Calculated properties

Hf3 Ta2 Zr1 [P4/mmm] by SevenNet-0 (machine-learned potential) → elastic constant C44 0.52 GPa, Poisson's ratio (Hill average) 0.491
Zn2In3AlO8 [R-3m] by PET-OMAD-S (machine-learned potential) → elastic constant C44 61.52 GPa, Poisson's ratio (Hill average) 0.316, longitudinal speed of sound in a polycrystal 6.157 km/s, transverse speed of sound in a polycrystal 3.194 km/s, elastic Debye temperature 466.1 K
TaRh2Zn [I4/mmm] by PET-OMAD-S (machine-learned potential) → elastic constant C44 116.5 GPa, Poisson's ratio (Hill average) 0.326, longitudinal speed of sound in a polycrystal 5.128 km/s, transverse speed of sound in a polycrystal 2.605 km/s, elastic Debye temperature 358.1 K
Cd4 Hg1 Te5 [R3m] by PET-MAD-S 1.6 (machine-learned potential) → elastic constant C44 7.11 GPa, Poisson's ratio (Hill average) 0.390, longitudinal speed of sound in a polycrystal 2.842 km/s, transverse speed of sound in a polycrystal 1.206 km/s, elastic Debye temperature 123.8 K